Crystal & Symmetry & System & Method & Remark & Result \\
\hline
conversion of SiF₂(OH)(CH₃) and HF to CH₄ and SiF₃(OH) in an aqueous medium & - & 1 mol dm⁻³ in pure water, undissociated forms, no explicit solvent & PBE0-D3(BJ)/SMD//B3LYP-D4 & checked against only a few measurements; the continuum hydrates HF too weakly & change in Gibbs energy on reaction at 25 °C -101.8 kJ mol⁻¹ \\
gallium mononitride (GaN) & - & Ga-site Mn, net spin moment: 4 μB for charge 0, 5 μB for charge -1 & DD-r²SCAN & such values missed their lab check & vertical emission energy for radiative electron capture at charge state 0 1.20 eV; Franck-Condon photoionization energy for electron release from charge -1 2.57 eV; vertical optical emission energy, defect to valence band, charge -1 before capture 1.12 eV; Franck-Condon photoionization energy for hole release from charge 0 2.49 eV \\
gas-phase dissociative electron attachment e⁻ + W(CO)5(CNMe) → W(CO)4(CNMe)⁻ + CO & - & CNMe: methyl isocyanide & ωB97M-V//ωB97X-D3(BJ) & not checked against measurements & E_th (thermochemical, 0 K) 0.29 eV \\
Mg impurity at the Σ9 (221)[11̄0] symmetric tilt grain boundary in face-centered cubic Cu & - & solute coverage of one atom per 0.77 nm² & RPBE & only its sign in r2SCAN was checked against measurements & Rice-Wang change in work of separation per solute atom, solute at its most stable site on either fracture surface (negative if embrittling) -0.16 eV \\
Hf-substituted rutile TiO₂ (1 Hf_Ti per 8-f.u. cell) & - & stress-free, space group C2/m, the ideal rutile cell's axes a ≤ b & r²SCAN+rVV10 & not checked against measurements & unit-cell dimension a 4.621 Å; b 4.621 Å; c-axis lattice constant 2.987 Å; volume per formula unit 31.88 Å³; maximum absolute deviation of the lattice angles α, β, γ from 90° 0.5 ° \\
AlN & P63mc & slip by 1/3[-1-123] on (11-22), between atomic planes 1.01 Å apart & DFT (r2SCAN) & not checked against measurements & unstable stacking energy, atoms relaxed only perpendicular to the fault plane 3942 mJ/m²; fractional slip displacement at the energy maximum, relaxed only along the plane normal 0.73; ideal shear strength (atoms relaxed only normal to the slip plane) 44.70 GPa \\
gaseous BCl2(OEt) & - & name: dichloro(ethoxy)borane & binary-encounter-Bethe (BEB) theory on Hartree-Fock orbitals with an ωB97M-V threshold & not checked against measurements & electron-impact TICS at 12 eV 0.0719 Å²; electron-impact TICS at 15 eV 1.04 Å²; electron-impact TICS at 20 eV 3.95 Å²; electron-impact TICS at 30 eV 8.56 Å²; electron-impact TICS at 50 eV 12.7 Å²; electron-impact TICS at 70 eV 13.7 Å² \\
SiO₂/4H-SiC stack with (0001) and (000-1) interfaces (model 2) & - & C atom (bonded to 4 Si at 1.88 to 1.98 Å; 2.0 Å from the defect's centre; 1.3 Å into the 4H-SiC from the interface at the Si face (0001) of 4H-SiC) at a Si dangling bond (backed by three C) (charge -1; 0.5 Å into the 4H-SiC from the interface at the Si face (0001) of 4H-SiC) in a stack & r²SCAN ΔSCF on HSE06 geometries & atoms' shifts narrowly missed their lab check; one small model of the interface & E_B(C 1s, with defect) − E_B(C 1s, same atom without defect) -0.84 eV \\